First-principles data

When trigonal Ta2Bi (space group P-3m1) is calculated with r²SCAN+rVV10, the density is 12.70 g/cm³, the energy above competing phases is 190 meV/atom, the cohesive energy is 6.22 eV/atom and the states at Fermi level is 0.81 per eV per atom.
When monoclinic Mg3TeS2 (space group Cc) is calculated with r²SCAN+rVV10, the formation energy is -1.41 eV/atom.
When monoclinic MnCrF5 (space group C2/c) is calculated with DFT-r2SCAN, the formation energy is -3.00 eV/atom.
We ran r²SCAN+rVV10 on Ag3InCl6 (space group P-31c) and found that its volume is 23.5 Å³/atom.
We ran DFT-PBE on orthorhombic LaSeI (space group Pnma) and found that its density is 6.03 g/cm³, its energy above competing phases is 46 meV/atom and its cohesive energy is 4.50 eV/atom.
When RbRa3Co4O12 (space group Pmm2) is calculated with r²SCAN+U, the volume is 14.1 Å³/atom.
We ran DFT-r2SCAN on CuZnGaSe3 (space group Cc) and found that its volume is 22.1 Å³/atom.
We ran r²SCAN+rVV10 on hexagonal Na2MgSn (space group P63/mmc) and found that its density is 2.88 g/cm³, its energy above competing phases is -35 meV/atom and its cohesive energy is 2.17 eV/atom.
When tetragonal bismuth oxyselenide (Bi2O2Se) (space group I4/mmm) is calculated with DFT-HSE06, the calculated band gap is 1.09 eV.
When Li2CdSiS4 (space group Pmn21) is calculated with DFT-r2SCAN, the density is 2.84 g/cm³, the energy above competing phases is -33 meV/atom and the cohesive energy is 3.73 eV/atom. Experimentally, it has a density of 2.88 g/cm³ (orthorhombic, X-ray density).
When orthorhombic CsCoMnS3 (space group C2221) is calculated with r²SCAN+rVV10, the largest atomic moment is 3.35 μB and the magnetisation is 0.00 T.
When trigonal Li2ScPS (space group P-3m1) is calculated with DFT-r2SCAN, the shear modulus is 46 GPa and the Young's modulus is 111 GPa.